{"formula": "HgZn2S2Te", "sg": "Imm2", "case": "(100) surface, 4.0 Å film", "xc": "HISS+SOC", "remark": "doubtful: this k-mesh is coarse for a metal", "E_vac − E_CBM [eV]": 3.2}
{"formula": "HgPbO3", "sg": "R-3, rhombohedral", "case": "(11-20) surface plane, 5.8 Å film", "xc": "PBEsol", "E_vac − E_CBM [eV]": 6.1}